First-principles data

r2SCAN, initial state alone predicts that ordered In₀.₅Al₀.₅P (Pmn2₁, #31) (element: P) has a mean initial-state estimate of the P 2p3/2 binding energy of 127.13 eV and a range of the initial-state estimates of P 2p3/2 over the sites of 0.06 eV.